DFT results

r2SCAN run on Rb2LiYbF6 (Fm-3m) finished: dNN(Li–F) = 2.10 Å, dNN(Yb–F) = 2.14 Å, dNN(Rb–F) = 3.00 Å
r2SCAN run on Au₂BiSr₅ (I4/mcm) finished: dNN(Au–Au) = 2.97 Å, dNN(Sr–Au) = 3.29 Å, dNN(Sr–Bi) = 3.61 Å
r2SCAN run on Ni₃Pt₅ (Cmmm) finished: dNN(Ni–Pt) = 2.59 Å, dNN(Pt–Pt) = 2.68 Å
r2SCAN run on Ag₃BaIn₂ (P6/mmm) finished: dNN(Ag–In) = 2.90 Å, dNN(Ba–In) = 3.53 Å
r2SCAN run on Nb₁₄TaW (Cmmm) finished: dNN(Nb–W) = 2.81 Å, dNN(Nb–Nb) = 2.84 Å, dNN(Ta–Nb) = 2.84 Å
r2SCAN+U run on FeLi₂O₄Sc (Imma) finished: dNN(Fe–O) = 2.05 Å, dNN(Sc–O) = 2.09 Å, dNN(Li–O) = 2.15 Å
r2SCAN run on Al₂Ba₂Sn₂Sr (Immm) finished: dNN(Al–Al) = 2.51 Å, dNN(Al–Sn) = 2.74 Å, dNN(Ba–Sn) = 3.58 Å, dNN(Sr–Al) = 3.66 Å
r2SCAN+rVV10 run on Bi₂GaIn (I4̄2d) finished: dNN(Ga–Bi) = 2.74 Å, dNN(In–Bi) = 2.90 Å
r2SCAN run on Ba₂SnZn (P2₁/m) finished: dNN(Zn–Sn) = 2.95 Å, dNN(Ba–Zn) = 3.50 Å
r2SCAN+rVV10 run on CsO₃Sb (R3̄) finished: dNN(Sb–O) = 2.01 Å, dNN(Cs–O) = 2.78 Å
r2SCAN run on La₂RhSi₃ (P6/mmm) finished: dNN(Rh–Si) = 2.39 Å, dNN(La–Si) = 3.24 Å
r2SCAN run on AgBa₃Zn (C2/m) finished: dNN(Zn–Zn) = 2.56 Å, dNN(Ag–Ag) = 3.00 Å, dNN(Ba–Zn) = 3.27 Å, dNN(Ba–Ag) = 3.43 Å
r2SCAN run on AlHf₂Ir₂Ni₂Zn (P4̄m2) finished: dNN(Hf–Ir) = 2.66 Å, dNN(Ir–Al) = 2.66 Å, dNN(Hf–Ni) = 2.68 Å, dNN(Ni–Zn) = 2.68 Å
r2SCAN run on Fe2Ni (P-3m1) finished: dNN(Fe–Fe) = 2.46 Å, dNN(Ni–Ni) = 2.46 Å
r2SCAN run on InMgSr (P4/nmm) finished: dNN(Mg–In) = 3.00 Å, dNN(Sr–In) = 3.53 Å
r2SCAN run on In₄Pt (P4/mmm) finished: dNN(Pt–In) = 2.76 Å
r2SCAN run on Al₅NbNi₄ (P4/mmm) finished: dNN(Ni–Al) = 2.47 Å, dNN(Nb–Nb) = 2.86 Å
r2SCAN run on Mg₅Pt₂Y (Immm) finished: dNN(Mg–Pt) = 2.68 Å, dNN(Y–Pt) = 3.01 Å
r2SCAN+U run on Sr6Ni2RuO12 (C2/m) finished: dNN(Ru–O) = 1.90 Å, dNN(Ni–O) = 1.92 Å, dNN(Sr–O) = 2.45 Å
r2SCAN+rVV10 run on BiHgCl3 (P-1) finished: dNN(Hg–Cl) = 2.63 Å, dNN(Bi–Cl) = 2.64 Å
r2SCAN+rVV10 run on BiCa₂K₂P (P4mm) finished: dNN(Ca–P) = 2.91 Å, dNN(Ca–Bi) = 3.16 Å, dNN(K–Bi) = 3.39 Å, dNN(K–P) = 3.44 Å
r2SCAN run on colusite Cu₁₃S₁₆Sb₃Ti finished: dNN(Cu–S) = 2.28 Å, dNN(Ti–S) = 2.29 Å, dNN(Sb–S) = 2.43 Å
r2SCAN run on Ag₂Ga₂MgZn₂ (C2/m) finished: dNN(Ag–Zn) = 2.73 Å, dNN(Ag–Ga) = 2.74 Å, dNN(Mg–Ga) = 2.80 Å
r2SCAN+rVV10 run on CuH₁₂I₄N₄ (C2/m) finished: dNN(N–H) = 1.02 Å, dNN(Cu–N) = 2.02 Å, dNN(H–I) = 2.74 Å
r2SCAN+rVV10 run on K₂PmPuTe₄ (P2/m) finished: dNN(Pm–Te) = 3.16 Å, dNN(Pu–Te) = 3.16 Å, dNN(K–Te) = 3.49 Å
r2SCAN run on Co₂Ti₃Zn (P4/mmm) finished: dNN(Ti–Co) = 2.58 Å, dNN(Ti–Zn) = 2.71 Å
r2SCAN run on As₂CaGa₂ (P2/m) finished: dNN(Ga–Ga) = 2.41 Å, dNN(Ga–As) = 2.49 Å, dNN(Ca–As) = 2.96 Å
r2SCAN+rVV10 run on C₁₆H₁₆ClNO₃ (P2₁) finished: dNN(C–H) = 1.08 Å, dNN(C–N) = 1.28 Å, dNN(C–O) = 1.35 Å, dNN(C–C) = 1.39 Å, dNN(C–Cl) = 1.74 Å
r2SCAN run on Ba4Ag3In (Pmm2) finished: dNN(Ag–Ag) = 2.99 Å, dNN(Ag–In) = 3.00 Å, dNN(Ba–Ag) = 3.41 Å, dNN(Ba–In) = 3.53 Å
r2SCAN run on Ag₃Cl₆Li (Cmmm) finished: dNN(Ag–Cl) = 2.37 Å, dNN(Li–Cl) = 2.72 Å
r2SCAN run on Ba₂GeO₆Sc (Fm3̄m) finished: dNN(Ge–O) = 1.92 Å, dNN(Sc–O) = 2.12 Å, dNN(Ba–O) = 2.86 Å
r2SCAN run on CGeMn₂Y (Cmcm) finished: dNN(Mn–C) = 1.87 Å, dNN(Mn–Ge) = 2.48 Å, dNN(Y–C) = 2.64 Å